At the DFT-r2SCAN level, Ca₂Fe₃O₈ (No. 2) shows a Néel point of 203 K, a T_ord (mean field) of 512 K, an asymptotic Curie temperature of -551 K, a bandwidth of the spin-wave dispersion of 72 meV, a maximum spin wave speed c_max of 24 km/s and a minimum magnon velocity v_min of 3.3 km/s.
According to r²SCAN + spin-orbit coupling, n-type carriers in beta-dipotassium ditelluride (remark: The undoped crystal's own electrons and holes change the coefficient by 10 μV/K or more up to 10¹⁸ per cm³ at 900 K, and the second set's often at heavier doping and lower temperature too. Those values hang on the gap, and on giving electrons and holes the same relaxation time. r2SCAN usually makes a gap too narrow. HSE06 gives these bands a gap of 1.19 eV) has a thermopower at 900 K for a doping level of 1e+21 cm⁻³ of -95 μV/K.
At the r²SCAN shifted to the HSE06 gap level, K4LiCu3F12 (Im-3m) shows a 589 nm refractive index of 0.82.
According to r²SCAN with HSE06 band edges, an O-on-S antisite in LaGaOS₂ (No. 57) (Wyckoff position 4d (0.34, 0.51, 0.25), growth conditions most favorable for the defect) has a defect formation energy at mid-gap of 1.08 eV.
According to DFT-r2SCAN, SrAgAu (No. 62) has an EFG tensor eigenvalue Vzz for Au of 17.3 ×10²¹ V/m², an asymmetry parameter of the electric field gradient at Au of 0.33, an absolute value of the nuclear quadrupole coupling constant of gold of 229 MHz and a highest Au NQR frequency of 117 MHz.
According to r²SCAN + spin-orbit coupling, Fe₄Rh (No. 139) has a mL(Rh) with spins along the c direction of 0.058 μB and a rhodium orbital moment m_orb for S ∥ a of 0.061 μB.
At the HSE06 + spin-orbit coupling level, YZnPO (No. 166) shows a thermopower of the undoped material at 900 K assuming DOS-proportional scattering of 607 μV/K.
According to DFT-r2SCAN, SrPdZnGa₂ (No. 119) (remark: metallic, and in good metals electrons carry most of the heat) has a bulk/shear modulus ratio of 3.98, a longitudinal wave velocity of 3.73 km/s, a transverse elastic wave velocity vt of 1.62 km/s, an average sound velocity of 1.83 km/s, a Debye temperature TD of 200 K and a minimum lattice thermal conductivity κ_min of 0.52 W/(m K).
According to r²SCAN with HSE06 band edges, interstitial Ta in zinc-blende CdS (F-43m) (remark: further charges may be stable) has a trap level Et − Ev (5+/4+) of 0.48 eV, a trap depth Ec − Et (5+/4+) of 1.63 eV, a trap level Et − Ev (4+/3+) of 1.01 eV and a trap depth Ec − Et (4+/3+) of 1.10 eV.
At the DFT-r2SCAN level, the 197Au Mössbauer effect in Ba₃Au₂In₄ (No. 12) shows a gold quadrupole splitting Δ of 4.11 mm/s, an EFG tensor eigenvalue Vzz for Au of 38.6 ×10²¹ V/m² and an asymmetry parameter of the electric field gradient at Au of 0.13.
According to r²SCAN with HSE06 band edges, Co substituting for Zn in spinel ZnSc₂O₄ (defect formation energy minimized over growth conditions) (remark: further charges may be stable) has an E_f(q = 0, EF = E_VBM) of 0.27 eV.
At the r²SCAN+rVV10 level, R3m NiS(11-20) on F-43m SiC(110) (remark: this method failed a lab check: work of separation) shows a work of separation of 2.02 J/m2.
At the HSE06 + spin-orbit coupling level, half-Heusler TiRhSb (No. 216) shows an intrinsic carrier concentration ni at T = 900 K of 8.3e+16 cm^-3.
According to r²SCAN with HSE06 band edges, Sb substituting for Ge in melilite-type Ba₂ZnGe₂O₇ has a ΔEb (classical, nonradiative hole capture, q = 0) of 0.34 eV.
According to r²SCAN+rVV10, a CoGe₂ (201)/Cu₃NbS₄ (110) stack has a dipole-induced potential shift at the interface of -1.26 eV.
According to DFT-HSE06, a missing Sb atom in ZnSnSbAs (No. 9) has an acceptor ionization energy (0/−) of 0.18 eV and a trap depth Ec − Et (0/−) of 0.34 eV.